r²SCAN predicts that Al₃Ni₂Co (P4/mmm, tetragonal) has an elastic constant C33 of 231.1 GPa, an elastic constant C44 of 143.1 GPa, a Poisson's ratio (Hill average) of 0.274, a longitudinal speed of sound in a polycrystal of 7.137 km/s, a transverse speed of sound in a polycrystal of 3.982 km/s and an elastic Debye temperature of 583.7 K.

GGA-PBEsol predicts that AlAuTe₂ (I4̄2d, tetragonal) has an elastic constant C33 of 72.21 GPa, an elastic constant C44 of 26.93 GPa, a Poisson's ratio (Hill average) of 0.344, a longitudinal speed of sound in a polycrystal of 3.519 km/s, a transverse speed of sound in a polycrystal of 1.717 km/s and an elastic Debye temperature of 185.9 K.

HSE predicts that Ta8Ru3Zn (P4/mmm) has an elastic constant C33 of 328.2 GPa, an elastic constant C44 of 120.7 GPa and a Poisson's ratio (Hill average) of 0.349.

GGA-PBEsol gives NiPt₂Mo₃Si₃ (P3m1, trigonal) an elastic constant C33 of 280.5 GPa, an elastic constant C44 of 40.26 GPa, a Poisson's ratio (Hill average) of 0.434, a longitudinal speed of sound in a polycrystal of 4.870 km/s, a transverse speed of sound in a polycrystal of 1.667 km/s and an elastic Debye temperature of 223.9 K.

GGA-PBEsol gives Ta₈V (I4/mmm, tetragonal) an elastic constant C33 of 287.1 GPa, an elastic constant C44 of 69.13 GPa, a Poisson's ratio (Hill average) of 0.355, a longitudinal speed of sound in a polycrystal of 4.267 km/s, a transverse speed of sound in a polycrystal of 2.021 km/s and an elastic Debye temperature of 262.3 K.

GGA-PBEsol gives Ti₂WV₃C₆ (P3̄m1, trigonal) an elastic constant C33 of 551.6 GPa, an elastic constant C44 of 237.2 GPa, a Poisson's ratio (Hill average) of 0.225, a longitudinal speed of sound in a polycrystal of 8.951 km/s, a transverse speed of sound in a polycrystal of 5.331 km/s and an elastic Debye temperature of 833.7 K.

HSE gives Al₂Ir₃Ta (P4/mmm, tetragonal) an elastic constant C33 of 467.7 GPa, an elastic constant C44 of 159.7 GPa, a Poisson's ratio (Hill average) of 0.264, a longitudinal speed of sound in a polycrystal of 5.503 km/s, a transverse speed of sound in a polycrystal of 3.116 km/s and an elastic Debye temperature of 427.4 K.

r²SCAN gives Sc3Ir2Mg3 (P-62m) an elastic constant C33 of 133.3 GPa, an elastic constant C44 of 37.57 GPa, a Poisson's ratio (Hill average) of 0.345, a longitudinal speed of sound in a polycrystal of 4.627 km/s, a transverse speed of sound in a polycrystal of 2.249 km/s and an elastic Debye temperature of 278.3 K.

GGA-PBEsol predicts that K2NiF4-type barium orthostannate has an elastic constant C33 of 203.5 GPa, an elastic constant C44 of 42.82 GPa, a Poisson's ratio (Hill average) of 0.286, a longitudinal speed of sound in a polycrystal of 5.218 km/s, a transverse speed of sound in a polycrystal of 2.854 km/s and an elastic Debye temperature of 374.5 K.

GGA-PBEsol predicts that RbIBr₆ (R3̄m, rhombohedral) has an elastic constant C33 of 25.38 GPa, an elastic constant C44 of 11.92 GPa, a median energy of the optical transitions of 0.953 eV, a Poisson's ratio (Hill average) of 0.283, a longitudinal speed of sound in a polycrystal of 2.127 km/s and a transverse speed of sound in a polycrystal of 1.169 km/s.

HSE03 predicts that NiRu₂W₃ (P4/mmm, tetragonal) has an elastic constant C33 of 413.2 GPa, an elastic constant C44 of 165.8 GPa, a Poisson's ratio (Hill average) of 0.315, a longitudinal speed of sound in a polycrystal of 5.508 km/s, a transverse speed of sound in a polycrystal of 2.864 km/s and an elastic Debye temperature of 395.0 K.

HSE06+D3(BJ) predicts that Ti₂SiAsTe₂ (P4̄m2, tetragonal) has an elastic constant C33 of 66.18 GPa, an elastic constant C44 of 48.71 GPa and a Poisson's ratio (Hill average) of 0.201.